Within PET-MAD-S 1.6 (machine-learned potential), La3Sc2GaTe9 (space group P31m) (remark: doubtful: it includes the strain energy of another functional's geometry) is found to have an enthalpy of mixing ΔH_mix from the P3m1 end members LaScTe3 and LaGaTe3 of -0.324 meV atom⁻¹.